Ba2YPtO6 (space group Fm-3m, No. 225) by DFT (r2SCAN) → sizes of spin moments (with spin-orbit coupling, Pt) 0.14 μB, net spin moment (with spin-orbit coupling) 0.39 μB per formula unit
CuPtCrO6 (space group P-31c, No. 163) by DFT (r2SCAN) → nearest neighbours (Cr–O) 1.88 Å, nearest neighbours (Pt–O) 1.97 Å, nearest neighbours (Cu–O) 2.04 Å
MgPdGa2 (space group Cmcm, No. 63) by DFT (r2SCAN) → field gradient Vzz (Mg) 1.93 ×10²¹ V/m², field gradient's asymmetry (Mg) 0.94, quadrupole coupling size (Mg) 9.30 MHz, highest NQR line (Mg) 2.48 MHz, field gradient Vzz (Pd) 3.14 ×10²¹ V/m², field gradient's asymmetry (Pd) 0.09
La6GeN4 (space group Cmcm, No. 63) by hybrid DFT (HSE06) → computed band gap 0.00 eV